Computed values

crystal, symmetry, theory, bulk modulus B [GPa]
CaScAu2Pb2, "P-3m1, #164", PET-OMat-S (machine-learned potential), 47
Cs2SrCdCl6, Fm-3m, DFT-PBEsol, 28
InPdAu6, "I4/mmm, #139", DFT-PBEsol, 164
V2PdAsS4, "P-3m1, #164", DFT-PBEsol, 111
Nb4Ru, "Fmmm, #69", PET-OMat-S (machine-learned potential), 188
AuSnAs, "R3m, #160", PET-OMat-S (machine-learned potential), 39
Sc2PdCuAl4, Amm2, PET-MAD-S 1.6 (machine-learned potential), 95
Sc2TiN, "Immm, #71", PET-OMAD-S (machine-learned potential), 89
BaMgPd2Zn, "I-4m2, #119", PET-MAD-S 1.6 (machine-learned potential), 59
BaFeCoP2, "I-4m2, #119", DFT-r2SCAN, 101
LiBaAs, P-6m2, DFT (LDA), 41
YLuPdZnO6, "R3, #146", MACE-MPA-0 (machine-learned potential), 115
YOs, "P6_3/mmc, #194", HSE03, 124
RbLi2SbBr6, "R-3, #148", DFT-PBEsol, 13
W2ZrMoS8, "P3m1, #156", rVV10, 54
Ta2Nb, "I4/mmm, #139", DFT-PBEsol, 200